Calculated properties

| Formula | Space group | Method | Remark | Result |
|---|---|---|---|---|
| F7InLuSc | Amm2, no. 38 | r2SCAN+SOC | - | hole effective mass (harmonic mean over directions) 3.364 m_e |
| ordered Cd0.5Zn0.5Sc2O4 | F-43m, no. 216 | r2SCAN | - | hole effective mass (harmonic mean over directions) 0.999 m_e |
| BeCaP4SiSn | I-4, no. 82 | r2SCAN | doubtful | hole effective mass (harmonic mean over directions) 0.587 m_e |
| ordered SrTe0.25Se0.75 | R-3m, no. 166 | r2SCAN | - | hole effective mass (harmonic mean over directions) 0.576 m_e |
| Ag3K3P2 | R-3m, no. 166 | PBEsol | - | hole effective mass (harmonic mean over directions) 0.520 m_e; Voigt–Reuss–Hill shear modulus 12.35 GPa; polycrystalline Young's modulus (Hill) 32.44 GPa; C11 48.53 GPa; C12 14.29 GPa |
| ordered Sc2Te2.5Se0.5 | C2, no. 5 | PBEsol | doubtful: the gap is so narrow that the bands may be inverted | hole effective mass (harmonic mean over directions) 0.137 m_e |
| Ba2NiO4Sr | C2/c, no. 15 | PBEsol | doubtful | hole effective mass (harmonic mean over directions) 3.941 m_e |
| CaO6PbSrZr | R3, no. 146 | PBEsol | doubtful | hole effective mass (harmonic mean over directions) 2.140 m_e |